Mg2Sn3O8 [P63mc], Li substituting for Mg (6-fold site), 1 in 4 by DFT-r2SCAN → lattice constant a 6.274 Å, lattice constant c 9.285 Å, mean distance from the doped site to its 6 nearest neighbours 2.189 Å, change in volume per atom 0.424 %